First-principles data

RPBE//rev-vdW-DF2 gives HCOOH* → COOH* + H* on Ru(0001) at a MeCp precoverage of 1.9 nm⁻² (surface cell area 1.59 nm²) (remark: not checked against measurements) a reaction energy for separately adsorbed reactants and products of -0.64 eV. ωB97M-V//r²SCAN+rVV10 gives the ligand transfer F* + Al(CH3)3 → CH3* + AlF(CH3)2, which hands CH3 to a top Hf atom (originally bonded to 5 F and 3 O; already with 2 CH3 in place of as many F) on fluorinated m-HfO2(-111), F areal density 18.3 × 10¹⁴ cm⁻² (1.31 nm² surface cell) (remark: not checked against measurements; a surface atom is also pulled from its site; the starting surface has a lower form; the surface is metastable, as it has a lower form) a ΔEr from isolated reactants to desorbed products of 1.00 eV, an energy of reaction from the isolated reactants to the adsorbed products, without desorption of -1.23 eV and an energy of the desorbed gaseous product relative to its adsorbed state of 2.23 eV. r²SCAN+rVV10//rev-vdW-DF2 gives Mo(CO)5* dissociation to Mo(CO)4* + CO* on Mo5Si3(110)-Si (remark: this method puts whole depositions too far uphill; a ligand is bound by another atom than usual) a reaction energy for separately adsorbed reactants and products of -0.90 eV. ωB97M-V//r²SCAN+rVV10 gives the reaction O-H* + O-Y(C5H5)2* → (O)2Y(C5H5)* + CpH (later ligand exchange; following O-H* + YCp3 → O-Y(C5H5)2* + CpH; the grafted Y is bonded to one O and one OH of the surface) on hydroxylated Y2O3 (bixbyite) (111), 3.1 bridging OH/nm^2 (1.94 nm² surface cell) (remark: not checked against measurements) a reaction energy with products at infinite separation of 1.63 eV, a reaction energy to the separated products at the best site found of 1.51 eV and a reaction energy ΔE before by-product desorption, products adsorbed of 1.78 eV.